DFT results

At the DFT-HSE06 level, Ga substituting for Cd (Ga_Cd) in stannite Cu2CdSiTe4 (sublattice concentration 1/4) (remark: doubtful) shows a net spin moment of the cell of 0.500 μB and a largest spin moment on one atom of 0.078 μB.
At the DFT-r2SCAN level, a neutral F vacancy (site 2 of 3) in CuGeF6 (P-1) (32-atom cell) shows a net spin moment of the cell of 3 μB and a largest spin moment on one atom of 0.695 μB.